trigonal TiSn2S3Se3 in #156 / rev-vdW-DF2 / DOS within ~0.2 eV of EF 0.091 states/eV per atom
tetragonal hafnium tungsten oxide HfWO4 in #123 / PW91 / DOS within ~0.2 eV of EF 0.745 states/eV per atom
trigonal intermetallic Li5In4 in #164, +1.6% uniaxial strain parallel to [11-20] / r2SCAN / DOS within ~0.2 eV of EF 0.159 states/eV per atom / E_strain 0.708 meV atom⁻¹ / uniaxial tensile stress (negative in compression) 1.042 GPa
HfVO4 in Cmmm, -0.5% uniaxial strain along [001] / PBE / DOS within ~0.2 eV of EF 0.524 states/eV per atom / degree of spin polarisation around EF 100 % / max. atomic spin moment ms 1.029 μ_B / E_strain 0.345 meV atom⁻¹ / uniaxial tensile stress (negative in compression) -1.423 GPa
hexagonal NbWS2Te2 in #187, under +1.5% shear between [11-20] and [0001] / r2SCAN+rVV10 / DOS within ~0.2 eV of EF 0.774 states/eV per atom / E_strain 0.252 meV atom⁻¹ / τ_shear 0.228 GPa
hexagonal yttrium tantalum telluride YTaTe4 in #187, at 1.5 GPa / PBE / DOS within ~0.2 eV of EF 0.936 states/eV per atom
hcp lanthanum, (0001) biaxial strain, ε = -0.8% / r2SCAN / DOS within ~0.2 eV of EF 1.855 states/eV per atom / mean Fermi speed 3.632 10⁵ m/s / E_strain 0.739 meV atom⁻¹ / direction-averaged in-plane stress σip (positive for tension) -0.396 GPa
B2 nickel monoaluminide, at 8 GPa / WC / DOS within ~0.2 eV of EF 0.392 states/eV per atom / mean Fermi speed 7.607 10⁵ m/s
CoTiO2Br2, sheet / LDA / DOS within ~0.2 eV of EF 0.576 states/eV per atom / degree of spin polarisation around EF -89.79 % / max. atomic spin moment ms 2.388 μ_B
tetragonal intermetallic Zr2Ag in #139 / WC / DOS within ~0.2 eV of EF 0.657 states/eV per atom / mean Fermi speed 4.102 10⁵ m/s
monoclinic ordered NiGe0.25Si0.75 in #6 / PBEsol / DOS within ~0.2 eV of EF 0.274 states/eV per atom
sudburyite (palladium antimonide) / PBEsol / DOS within ~0.2 eV of EF 0.466 states/eV per atom
NbSeTe, sheet / PBEsol / DOS within ~0.2 eV of EF 0.695 states/eV per atom
cubic intermetallic Nb6PtAu in #200 / rSCAN / DOS within ~0.2 eV of EF 1.162 states/eV per atom
tetragonal ordered PtGe0.5Si0.5 in #123, in the unit cell of Ni2GeSi / r2SCAN / DOS within ~0.2 eV of EF 0.314 states/eV per atom / mean Fermi speed 9.141 10⁵ m/s
WAl in Imma / PBE / DOS within ~0.2 eV of EF 0.568 states/eV per atom
monoclinic ordered Zr0.25Ti0.75Si in #6, (001) biaxial strain, ε = +1% / rSCAN / DOS within ~0.2 eV of EF 0.279 states/eV per atom
rhombohedral potassium bromide K2Br3 in #167, at 6 GPa / r2SCAN (remark: doubtful) / DOS within ~0.2 eV of EF 0.510 states/eV per atom
AlTaS4 in Cmmm, +2% uniaxial strain along [100], other dimensions held / revPBE / DOS within ~0.2 eV of EF 0.163 states/eV per atom
dhcp aluminum, initial structure: P63/mmc / r2SCAN / DOS within ~0.2 eV of EF 0.363 states/eV per atom / total energy with respect to the face-centered cubic phase 17.79 meV atom⁻¹
cubic thallium cerium fluoride Tl3CeF6 in #225, at 2 GPa / WC / DOS within ~0.2 eV of EF 0.951 states/eV per atom / degree of spin polarisation around EF 77.24 % / max. atomic spin moment ms 0.633 μ_B
MnAg in Pm-3m / PBE (remark: not the ground state) / DOS within ~0.2 eV of EF 0.559 states/eV per atom / mean Fermi speed 6.682 10⁵ m/s / degree of spin polarisation around EF -41.26 % / max. atomic spin moment ms 4.408 μ_B
trigonal GeSi3C3Sn in #156, +1% uniaxial strain parallel to [1-100] / GFN1-xTB (tight binding) / DOS within ~0.2 eV of EF 0.081 states/eV per atom / E_strain 0.646 meV atom⁻¹ / uniaxial tensile stress (negative in compression) 1.942 GPa
hexagonal hafnium molybdenum nitride HfMoN2 in #187 / PBE / DOS within ~0.2 eV of EF 0.273 states/eV per atom / mean Fermi speed 2.194 10⁵ m/s